1. La3Ag2Zn2Si4 in Immm: r2SCAN meta-GGA magnetic moment per atom 0.00 μB/atom